{"formula": "AlP (F-43m) with C on 3.12% of the Al sites (7.6×10²⁰ cm⁻³)", "case": "periodic array of neutral dopants, at the undoped r2SCAN lattice, no spin-orbit coupling", "xc": "TASK on r2SCAN geometries", "remark": "not checked against measurements", "C contribution to the conduction band minimum [%]": 3.5, "CBM exchange splitting ΔEex (minority − majority) [eV]": 0.055}